* AlAs0.5625Sb0.4375/InAs0.875Sb0.125 on InAs(001): HSE06+SOC electron barrier from AlAs0.5625Sb0.4375 into InAs0.875Sb0.125 -0.997 eV, hole barrier from AlAs0.5625Sb0.4375 into InAs0.875Sb0.125 -0.158 eV, calculated energy gap of AlAs0.5625Sb0.4375 1.291 eV, calculated energy gap of InAs0.875Sb0.125 0.136 eV